DFT results

With r²SCAN+rVV10, we obtain for 2H-VS$_{2}$ (P6$_{3}$/mmc, no. 194) a volume of 17.7 Å³ per atom.
Calculations on the Hf$_{3}$Ti$_{2}$Ge$_{3}$ (0001) surface (P6$_{3}$/mcm, no. 193) with r2SCAN yield an adsorption energy of F by r2SCAN of -3.034 eV.
Calculations on a neutral Ca vacancy in CaNiIr (Imma) (Ca-rich) with r2SCAN yield a defect formation energy of 2.62 eV.
With r2SCAN, we obtain for Se in an interstitial position (Se$_{i}$) in IrGe (Pnma, no. 62) a change of the cell's net moment with one Se atom added of 0.00 μB.
With r2SCAN, we obtain for the (111) surface of La9Ni5O19 (Fmm2) (remark: may be polar) a surface energy of 1.10 J/m².
Calculations on HgCrTeO$_{6}$ (C2/c, no. 15) with r²SCAN+rVV10 yield a bulk modulus of 77 GPa.
Calculations on the ZrTiB$_{4}$ (0001) surface (P6/mmm, no. 191) with r²SCAN+rVV10 yield a surface energy of 4.29 J/m².
With r2SCAN, we obtain for BaBi4O9 (Cmc21) an energy of formation of -1.38 eV per atom.
Calculations on CsSnS$_{3}$ (P$\bar{1}$, no. 2) with r²SCAN+rVV10 yield a volume of 30.2 Å³ per atom.
Calculations on GdMnO4 (I41/amd) with r²SCAN+U yield a bulk modulus of 130 GPa.
Calculations on Ca3PbV12O32 (C2/m) with HSE06 yield a volume of 13.7 Å³ per atom.
With the study of doping limits (r²SCAN+rVV10, against HSE06's band edges), we obtain for InGa$_{3}$Se$_{4}$ (P6$_{3}$mc, no. 186) a p-type doping limit above the valence-band top of -0.92 eV.